DFT results

amorphous InGaZnO4 (cooled at 270 K/ps), O atom (bonded to 2 In and 2 Zn; 2.40 Å from the defect) at interstitial H (charge -1; as H on metal; nearest metals Ga at 1.8 Å, Zn at 1.8 Å, Zn at 2.0 Å, Ga at 2.7 Å and In at 3.5 Å) by DFT-r2SCAN (remark: such values missed their lab check; a learned potential made the glass; usually not the lowest form at this charge) → nuclear quadrupole coupling constant C_Q of ¹⁷O 1.73 MHz, EFG asymmetry parameter η 0.14